Calculated properties

D023 zirconium trialuminide (space group I4/mmm, tetragonal) by GGA-PBEsol → calculated VBM–CBM gap 0.00 eV [lab value: band gap 0 eV (tetragonal, a metal, no gap)]
orthorhombic LaGaSe2 (space group Pmn21, orthorhombic) by HSE → calculated VBM–CBM gap 2.21 eV
orthorhombic CoSi (cobalt monosilicide) (space group Pmmn, orthorhombic) by r²SCAN → average DOS within approximately ±0.4 eV of the Fermi level 0.482 states/eV per atom, spin polarization near the Fermi level -7.10 %, largest atomic spin magnetic moment 0.625 μB
orthorhombic Ba2TaNbO6 (space group Pmma, orthorhombic), superlattice period 2 + 2 by GGA-PBEsol → volume per atom 13.6 A^3/atom
MgZrCo2Ni2 (space group P-4m2), 2 + 2 superlattice by EAM (force field) → volume per atom 14.0 A^3/atom
tetragonal CaCo2SiGe (space group I4mm, tetragonal) by r²SCAN → volume per atom 15.4 A^3/atom
YGe2 (space group C2/m) by GGA-PBEsol → calculated VBM–CBM gap 0.00 eV [lab value: YGe2 (Cc (tetragonal), I41/amd): band gap 0 eV (a metal, no gap)]
SrIrRhB2 (space group F222), 1 + 1 superlattice by SevenNet-l3i5 (machine-learned potential) → bulk elastic modulus 145 GPa
Sc2Ag2Cu2InGa (space group P-4m2), 3 + 3 superlattice by r²SCAN → average DOS within approximately ±0.4 eV of the Fermi level 0.348 states/eV per atom
rhombohedral NaLiPbGeBr3Cl3 (space group R3, rhombohedral), superlattice period 2 + 2 by PBEsol+D3 (remark: doubtful: it includes the strain energy of another functional's geometry) → ΔH_f -1.39 eV per atom
Pt2CuAl3 (space group Cmmm) by r²SCAN → ΔH_f -0.78 eV per atom
HfSSe, 2D sheet, bilayer, one layer rotated by 180°, Se directly above Hf by GGA-PBEsol (remark: doubtful) → IP 5.94 eV